Task: estimate the r2SCAN result for SiO2: α-quartz with 1 Ge and 3 O added, and 1 Si removed, structure 209280.
Answer: ΔE vs. initial structure -2.69 eV

Q: What does r2SCAN give for TbTh2Al6 (No. 191)?
A: The density ρ is 6.47 g/cc and the density of states at the Fermi level is 0.205 per eV per atom.

Task: estimate the r2SCAN result for Hf2InB2 (No. 187).
Answer: weighted surface energy of the Wulff shape 2.11 J m-2, surface area fraction of the dominant form on the equilibrium crystal shape 38 %, flatness of the Wulff polyhedron 1.16, elongation of the Wulff polyhedron 1, ECS sphericity 0.95 and formation energy of a 5-nanometer particle -0.535 eV per atom

Q: What does r2SCAN give for ZrNi4P2 (No. 136)?
A: The cell volume per atom is 12 Å^3/atom.

Task: estimate the rev-vdW-DF2 result for CsSbO3 (No. 163).
Answer: density ρ 5.28 g/cc and energy relative to competing phases -13 meV/atom

Task: estimate the r²SCAN+rVV10 result for Hf7Rh8Hg3Cd2 (No. 123).
Answer: formation energy -0.7 eV per atom

Q: What does r2SCAN give for LaThBiN (No. 129)?
A: The cell volume per atom is 27 Å^3/atom.

Task: estimate the r²SCAN+rVV10 result for Th2Os(11-20) surface (No. 191) (different surface termination).
Answer: surface energy 1.2 J m-2

Task: estimate the r²SCAN+rVV10 result for Ba2LaPt2 (P-3m1).
Answer: computed electronic band gap 0.0 eV

Q: What does PBE give for CsRh2Si2 (No. 139)?
A: The density ρ is 5.31 g/cc, the energy relative to competing phases is 148 meV/atom, the E_coh is 4.76 eV per atom and the density of states at the Fermi level is 0.46 per eV per atom.

Task: estimate the r²SCAN+rVV10 result for Ba3PN (P21/c).
Answer: net spin moment 0.0 μB per atom

Task: estimate the PBE-D3(BJ) result for AlAsO4 with the LAU topology at 380 K and 3 bar.
Answer: ΔE vs. quartz 13.2 kJ/mol per T

Task: estimate the VASP (PBEsol with hybrid band edges) result for SnSe:Na ([Na] = 10^20.4 cm⁻³, growth temperature 700 °C, anion share 0.7) (remark: in holes, at the solubility limit).
Answer: common logarithm of the doping limit per cubic centimetre 20.33

Task: estimate the HSE06 result for LiIO2Cl2 (No. 63).
Answer: computed electronic band gap 3.6 eV

Task: estimate the r2SCAN result for KIr2As2 (No. 139).
Answer: formation energy -0.5 eV per atom

Q: What does r²SCAN+rVV10 give for Ca4O3(OH)2 (No. 164)?
A: The formation energy is -2.7 eV per atom.

Task: estimate the r²SCAN+rVV10 result for the (021) surface of Yb3SiO (Pnma).
Answer: surface energy 1.4 J m-2

Task: estimate the effective-mass theory with HSE06 parameters and dopant level result for InP:Cd ([Cd] = 1×10¹³ cm⁻³, ε = +0.6%).
Answer: E_B 39.5 meV and root-mean-square radius √⟨r²⟩ 2.55 nm

Task: estimate the the Bethe-Salpeter equation (on r²SCAN's bands) result for CaHgO2 (No. 166) (gap: HSE06).
Answer: E_b^BSE (lowest singlet exciton) 1.057 eV, first bright exciton energy above S_1 587 meV, energy difference ΔE between the first non-dark singlet state and the lowest singlet state 275 meV, total oscillator strength of the lowest bright exciton 1.98 per nm³, oscillator strength f of the lowest-energy bright exciton, maximized over light polarization 3.0 per nm³ and singlet–triplet energy gap ΔE_ST 438.6 meV

Task: estimate the VASP (PBEsol with hybrid band edges) result for Si with 10% Ge, doped with 10^19.55 cm⁻³ B, grown at 400 °C (remark: in holes, at the solubility limit).
Answer: common logarithm of the doping limit per cubic centimetre 17.24

Q: What does r2SCAN give for Mg2Cu3Si-type Mn2Co3Ge?
A: The formation energy is -0.2 eV per atom.

Q: What does r²SCAN+rVV10 give for CsTlF2(10-1) surface (No. 11)?
A: The surface energy is 0.2 J m-2.

Task: estimate the rev-vdW-DF2 result for Pb7PtI16 (No. 12).
Answer: net spin moment 0.0 μB per atom

Task: estimate the DD-r²SCANH with spin-orbit coupling result for CdI2-type germanium diiodide.
Answer: DD-r2SCANH minimum direct gap minus fundamental gap 0.02 eV

Q: What does r2SCAN give for CuI (F-43m)?
A: The computed electronic band gap is 1.9 eV.
Experimentally, CuI (sphalerite, F-43m) has a band gap of 2.95 eV (298 K, direct).

Task: estimate the r²SCAN+rVV10 result for Zn3S2F2 (No. 119).
Answer: density ρ 4.25 g/cc, energy relative to competing phases 38 meV/atom and E_coh 3.49 eV per atom

Q: What does r2SCAN give for the (10-10) surface of Nb5Ga4 (P63/mcm) (another cut)?
A: The surface energy is 2.2 J m-2.

Q: What does VASP (PBE, half hole) give for the H2N–Si–O–Si(O)–H surface dimer?
A: The ΔE_B(O 1s) is -0.83 eV and the left-atom Si 2p core level shift is 1.37 eV.

Task: estimate the r2SCAN result for SmCdSn (P-62m).
Answer: cell volume per atom 26 Å^3/atom

Task: estimate the HSE06 result for LiAc2TaO6 (No. 148).
Answer: computed electronic band gap 5.8 eV

Task: estimate the r2SCAN result for MgCuAl (Imma).
Answer: density ρ 4.10 g/cc, energy relative to competing phases 10 meV/atom, E_coh 3.27 eV per atom and density of states at the Fermi level 0.20 per eV per atom

Q: What does r2SCAN give for TaVO2(PO4)2 (No. 85) (NM calculation)?
A: The cell volume per atom is 12 Å^3/atom.